Simulation summary

crystal; symmetry; system; functional; remark; result
Si•(Si₂Ge) dangling bond near the SiO2/Si0.5Ge0.5(001) interface with the Si0.5Ge0.5 held to the Si in-plane lattice; -; 0.8 Å into the Si0.5Ge0.5 from interface 2, total charge +1, reaction: Si-H + H on an anion → bare Si + H2; HSE; "one path at one site in one model; the H2 is bound to the site; this method missed its lab check"; "relative TS energy (reference: neutral dangling bond alone + H2 gas + hole at Ev of Si0.5Ge0.5) 0.83 eV; product-state energy referenced to the neutral dangling bond alone, gaseous H2 and a hole at the valence band edge of Si0.5Ge0.5 0.56 eV"
isolated Mn adatom on V(110); -; -; r2SCAN+rVV10; "this method missed its lab check on barriers; functionals disagree on its spin; the slab's magnetism may be an artefact"; lowest-barrier direction's hop activation energy 0.157 eV
the reactant complex of the gas-phase abstraction Co(EtCp)2 + H → Co(cyclo[C(CHCH3)CHCHCHCH])(EtCp) + H2; -; triplet; ωB97X-D3(BJ); -; summed atomic spin populations Σρ_spin of the reactant 1 fragment 2.08
Nb2/Ir(111); -; lowest-energy geometry found, no chemical reaction with the support; RPBE; the same calculation in r2SCAN+rVV10 missed its lab check; "average adatom–adatom binding energy per atom of the cluster, isolated-adatom reference (positive = attractive) -0.25 eV; reaction energy for cluster(N) → cluster(N−1) + isolated adatom, all adsorbed -0.50 eV; per-atom energy with the bulk metal as zero 0.06 eV; average binding energy per atom of the supported cluster, free-atom reference (positive = bound) 6.33 eV"
β-Si3N4; -; silver in an interstitial position, charge -2, spin 1/2, about Cs symmetry, nucleus: N with 3 Si at 1.69 to 1.83 Å, 1.83 Å from the atom with the most spin, mean of 2 alike; HSE; this charge is never the stable one; "isotropic hyperfine parameter A_iso of ¹⁴N 8.94 MHz; ¹⁴N dipolar HFCC A_dip (A∥ = A_iso + 2A_dip) 1.24 MHz; ¹⁴N quadrupole coupling constant e²qQ/h -1.99 MHz; η_EFG 0.20; spin-up minus spin-down electron count in the atom's Voronoi cell 0.030 electrons; atomic s spin population ρs (PAW sphere) 0.003 electrons"
ferroelectric Pca2_1 Hf0.5Zr0.5O2(001) film sandwiched between N-terminated TiN(111) electrodes under short-circuit conditions; -; ordered-alloy film 8 cation planes thick, rock-salt TiN strained to match it, abrupt single-domain model, polarization from the cubic fluorite reference, 1/2 fewer O per outermost cation at the top interface, P pointing toward the top interface; PBEsol on r2SCAN+rVV10 geometries; "the same calculation in HSE06 missed its lab check; an electrode reconstructed"; "electron barrier Φe at the interface with negative bound polarization charge 2.22 eV; electron Schottky barrier height with polarization pointing toward the interface 2.41 eV; Φp (P pointing away from the interface) 1.85 eV; hole Schottky barrier height with polarization pointing toward the interface 1.66 eV"
S-for-N substitution at a threefold N bonded to two Si and one Ga, close to the interface between Si3N4 and the polar faces of GaN; -; depth 1.4 Å in a-Si3N4 from interface 1 with the Ga face (0001) of GaN; HSE; "one site in one model; not checked against measurements"; passivation reaction energy (negative if exothermic) exchanging atoms with orthorhombic S8 and N2 molecules (Fermi level at mid-gap of GaN) -1.07 eV
Ge4SeS3; P-1; interstitial Ag, an ordered alloy; r2SCAN+rVV10 with HSE06 band edges; a lower state may be missing; "ZPL position for hole capture by a center of charge -1 0.93 eV; Franck–Condon relaxation energy on hole trapping by the -1 charge state 0.25 eV; photoluminescence linewidth at 300 K for recombination of a valence-band hole with the defect in charge state -1 0.28 eV"